Computed values

PET-MAD-S 1.6 (machine-learned potential) predicts that a (110)-oriented PtBa2H6 surface (#64) (8.2 Å film) has a specific surface energy of 0.6 J/m2. PBEsol predicts that a (110)-oriented CsCl-type iron monoaluminide surface (8.0 Å film) has a specific surface energy of 2.3 J/m2. r2SCAN gives a (100)-oriented alpha-PbO2-type germanium oxide surface (6.5 Å film) a specific surface energy of 1.8 J/m2. LDA predicts that a (100)-oriented Ga3Co surface (#136) (6.3 Å film) (remark: doubtful: it includes the strain energy of another functional's geometry) has a specific surface energy of 1.9 J/m2. LDA predicts that a (110)-oriented zircon-type ZrSiO4 surface (7.0 Å film) has a specific surface energy of 1.5 J/m2. PET-MAD-S 1.6 (machine-learned potential) gives a (11-20)-oriented HgCd2S2Se surface (#156) (6.4 Å film) a specific surface energy of 0.4 J/m2. PET-MAD-S 1.6+D3(BJ) (machine-learned potential) predicts that a (010)-oriented Ga3InAl2Sb6 surface (#8) (13.1 Å film) has a specific surface energy of 0.7 J/m2. r2SCAN gives a (001)-oriented TiZrSi4 surface (#12) (14.4 Å film) a specific surface energy of 1.5 J/m2. LDA gives a (001)-oriented TiLaGe2 surface (#63) (4.1 Å film) (remark: doubtful: it includes the strain energy of another functional's geometry) a specific surface energy of 1.5 J/m2. MEAM (force field) gives a (111)-oriented L12 Cu3Pd surface (#221) (8.4 Å film) a specific surface energy of 1.3 J/m2. r2SCAN predicts that a (100)-oriented SnNiAg2 surface (#31) (6.8 Å film) (remark: doubtful: it includes the strain energy of another functional's geometry) has a specific surface energy of 0.8 J/m2. PBEsol predicts that a (11-20)-oriented Pb2SSe surface (#166) (4.3 Å film) (remark: doubtful: it includes the strain energy of another functional's geometry) has a specific surface energy of 0.3 J/m2. PET-OMAD-S (machine-learned potential) predicts that a (11-20)-oriented Nb2CSb MAX phase surface (#194) (6.6 Å film) has a specific surface energy of 2.0 J/m2. PBEsol gives a (110)-oriented NiPtGeSi surface (#25) (9.5 Å film) a specific surface energy of 0.8 J/m2. PET-OMAD-S (machine-learned potential) predicts that a (110)-oriented TiTa3 surface (#225) (7.0 Å film) has a specific surface energy of 2.3 J/m2. SevenNet-0 (machine-learned potential) gives a (110)-oriented PtSnS4 surface (#74) (5.1 Å film) a specific surface energy of 0.3 J/m2. SCAN predicts that the (11-20) surface of CsVBr3 (P63/mmc) (7.5 Å film) (remark: not the ground state; doubtful: it includes the strain energy of another functional's geometry) has a specific surface energy of 0.2 J/m2. PBEsol predicts that a (11-20)-oriented Ti2WZrC4 surface (#166) (6.2 Å film) has a specific surface energy of 3.4 J/m2. PET-OMat-S (machine-learned potential) gives the (101) surface of NiS (P42/mmc) (5.7 Å film) a specific surface energy of 0.4 J/m2. PBE gives a (010)-oriented NiPd2IrGe2 surface (#11) (3.8 Å film) a specific surface energy of 1.4 J/m2. optB86b-vdW gives a (001)-oriented NaCl-type yttrium monoselenide surface (11.4 Å film) (remark: doubtful: it includes the strain energy of another functional's geometry) a specific surface energy of 0.6 J/m2. PBEsol gives a (100)-oriented CrB-type nickel monoboride surface (4.3 Å film) a specific surface energy of 2.9 J/m2. PBEsol gives a (110)-oriented indium(III) antimonide surface (14.1 Å film) (remark: doubtful: it includes the strain energy of another functional's geometry) a specific surface energy of 0.4 J/m2. In experiments on the (110) surface of GaAs (F-43m), the surface energy is 0.86 J/m² (zinc-blende, (110) face). r2SCAN gives a (110)-oriented gallium(III) arsenide surface (10.0 Å film) a specific surface energy of 0.7 J/m2.